amorphous InGaZnO₄, Zn atom (bonded to 5 O; 3.62 Å from the defect) at an O vacancy (charge +2; the missing O was bonded to 3 In and 1 Ga; nearest metals In at 2.2 Å, Ga at 2.4 Å, In at 2.4 Å, In at 2.6 Å and Ga at 3.4 Å)
functional: r2SCAN meta-GGA
remark: not checked against measurements; a learned potential made the glass; without the cell's charged background, about 0.2 eV higher per unit of positive charge; with the core hole its sign may differ
initial-state Zn 1s binding-energy shift (relative to its element's mean in the defect-free film): 0.28 eV
initial-state Zn 1s binding-energy shift (relative to the same atom without the defect): 0.35 eV

gas-phase dissociative ionization e⁻ + MoCp(OH) → Mo(OH)⁺ + Cp + 2 e⁻
functional: ωB97M-V//ωB97X-D3(BJ)
remark: not checked against measurements
thermochemical threshold energy at 0 K: 11.49 eV